methylated amorphous SiO2 (a model of SiOCH), with 2.8 Si-CH3 and 1.4 OH per nm², reaction O-H* + CoCp(CO)2 → O-Co(CO)2* + CpH (CoCp(CO)2 = dicarbonyl(cyclopentadienyl)cobalt) at a full inhibitor layer of acetic acid (bound by AcOH + OH* → C2H3O2* + H2O; 0.7 per nm²), 1.45 nm² cell, gas at 10 Pa; transition-state theory on optB88-vdW//r2SCAN+rVV10 (remark: not checked against measurements; one patch of a glass that a learned potential made; the slab may have a lower form; with estimated vibrations); log₁₀ of the net reaction rate per surface site (s⁻¹) at 150 °C, side reactions ignored -19.1; log₁₀ of the net reaction rate per surface site (s⁻¹) at 250 °C, side reactions ignored -15.6; log₁₀ of the net reaction rate per surface site (s⁻¹) at 350 °C, side reactions ignored -13.3
bare (110) face of tungsten, reaction Mo(NMe2)4 → Mo(NMe2)3* + NMe2* (Mo(NMe2)4 = tetrakis(dimethylamido)molybdenum) at a full inhibitor layer of aniline (bound by aniline → C6H6N* + ½ H2; 2.7 per nm²), A = 1.48 nm², P = 10 Pa; transition-state theory on optB88-vdW//r2SCAN+rVV10 (remark: not checked against measurements; from a constrained structure, not a true saddle; its electronic state is in doubt; the final products' energy is unknown; with estimated vibrations); log₁₀ of the net reaction rate per surface site (s⁻¹) at 150 °C, side reactions ignored -44.7; log₁₀ of the net reaction rate per surface site (s⁻¹) at 250 °C, side reactions ignored -37.4; log₁₀ of the net reaction rate per surface site (s⁻¹) at 350 °C, side reactions ignored -32.3
bare Cu(111), reaction HfCl4 → HfCl4* (between the inhibitors) at a full inhibitor layer of phenylphosphonic acid (bound by PhPO3H2 → PC6H6O3* + ½ H2; 4.7 per nm²), less one molecule per cell,, 1.48 nm² cell, gas at 10 Pa; transition-state theory on rev-vdW-DF2//r2SCAN+rVV10 (remark: not checked against measurements; from a constrained structure, not a true saddle; the inhibitors move aside, over an unknown barrier; the top may be a constrained point on the way into the layer; with estimated vibrations); log₁₀ of the net reaction rate per surface site (s⁻¹) at 150 °C, side reactions ignored -1.4; log₁₀ of the net reaction rate per surface site (s⁻¹) at 250 °C, side reactions ignored -1.2; log₁₀ of the net reaction rate per surface site (s⁻¹) at 350 °C, side reactions ignored -1.1
a-HfO$_{2}$ (6.7 OH/nm²) bearing O-MoOF$_{3}$* from O-H* + MoOF$_{4}$ → O-MoOF$_{3}$* + HF, reaction MoOF3* + H2 → MoHF3(OH)*, A = 1.19 nm², P = 10 Pa; transition-state theory on optB88-vdW//r2SCAN+rVV10 (remark: not checked against measurements; one patch of a glass that a learned potential made; the precursor's own reaction is doubtful; the product can fall back, so it assumes a further step that takes 1 s; with estimated vibrations); log₁₀ of the net reaction rate per surface site (s⁻¹) at 150 °C, side reactions ignored -20.2; log₁₀ of the net reaction rate per surface site (s⁻¹) at 250 °C, side reactions ignored -18.3; log₁₀ of the net reaction rate per surface site (s⁻¹) at 350 °C, side reactions ignored -17.0; log₁₀ of the net reaction rate per surface site (s⁻¹) at 450 °C, side reactions ignored -16.0
clean (100)-oriented TiN surface, reaction [C6H5N]H* + MoO2(acac)2 → [C6H5N]MoO(OH)(acac)2* (MoO2(acac)2 = bis(acetylacetonato)dioxomolybdenum) at a full inhibitor layer of aniline (bound by aniline → C6H6N* + ½ H2; 4.5 per nm²), A = 1.78 nm², P = 10 Pa; transition-state theory on rev-vdW-DF2//r2SCAN+rVV10 (remark: not checked against measurements; from a constrained structure, not a true saddle; its electronic state is in doubt; the final products' energy is unknown; with estimated vibrations); log₁₀ of the net reaction rate per surface site (s⁻¹) at 150 °C, side reactions ignored -60.8; log₁₀ of the net reaction rate per surface site (s⁻¹) at 250 °C, side reactions ignored -50.2; log₁₀ of the net reaction rate per surface site (s⁻¹) at 350 °C, side reactions ignored -43.1
bare Mo(110), reaction [C4H9S]* + Si(NCO)4 → NCO* + [C4H9S]Si(NCO)3 at a full inhibitor layer of butanethiol (bound by BuSH → C4H9S* + ½ H2; 5.9 per nm²), 1.54 nm² cell, gas at 10 Pa; transition-state theory on rev-vdW-DF2//r2SCAN+rVV10 (remark: not checked against measurements; from a constrained structure, not a true saddle; its electronic state is in doubt; the top may be a constrained point on the way into the layer; with estimated vibrations); log₁₀ of the net reaction rate per surface site (s⁻¹) at 150 °C, side reactions ignored -32.4; log₁₀ of the net reaction rate per surface site (s⁻¹) at 250 °C, side reactions ignored -27.4; log₁₀ of the net reaction rate per surface site (s⁻¹) at 350 °C, side reactions ignored -24.0
bare (10$\bar{1}$0) face of ruthenium, reaction [C5H14NSi]* + Hf(NMe2)4 → NMe2* + [C5H14NSi]Hf(NMe2)3* (Hf(NMe2)4 = tetrakis(dimethylamido)hafnium) at a full inhibitor layer of (dimethylamino)trimethylsilane (bound by SiMe3(NMe2) → SiC5H14N* + ½ H2; 2.2 per nm²), A = 0.92 nm², P = 10 Pa; transition-state theory on optB88-vdW//r2SCAN+rVV10 (remark: not checked against measurements; a structure isn't fully relaxed; crowded by its periodic images; from a constrained structure, not a true saddle; its electronic state is in doubt; r2SCAN+rVV10's magnetism here may be an artefact; the final products' energy is unknown; with estimated vibrations); log₁₀ of the net reaction rate per surface site (s⁻¹) at 150 °C, side reactions ignored -31.9; log₁₀ of the net reaction rate per surface site (s⁻¹) at 250 °C, side reactions ignored -26.7; log₁₀ of the net reaction rate per surface site (s⁻¹) at 350 °C, side reactions ignored -23.5
non-crystalline Al$_{2}$O$_{3}$ with an areal fluorine density of 7.2 atoms nm⁻², reaction MoCl5 → MoCl4* + Cl*, A = 1.11 nm², P = 10 Pa; transition-state theory on rev-vdW-DF2//r2SCAN+rVV10 (remark: this method missed its lab check on sticking probabilities; includes a rearrangement of the surface; one patch of a glass that a learned potential made; the adsorbed molecule has a nearly broken bond; the product can fall back, so it assumes a further step that takes 1 s; the saddle may be that of another motion; the slab has a lower form; with estimated vibrations); log₁₀ of the net reaction rate per surface site (s⁻¹) at 150 °C, side reactions ignored -6.9; log₁₀ of the net reaction rate per surface site (s⁻¹) at 250 °C, side reactions ignored -7.0; log₁₀ of the net reaction rate per surface site (s⁻¹) at 350 °C, side reactions ignored -8.3; log₁₀ of the net reaction rate per surface site (s⁻¹) at 450 °C, side reactions ignored -9.2